Calculated properties

HSE06 run on Si, substitutional Te dopant, neutral (remark: rough, as its electronic state depends on the k-points; the force constants are rough) finished: stretching force constant between Te and Si (the 4 nearest Si) = 3.6 eV/Å²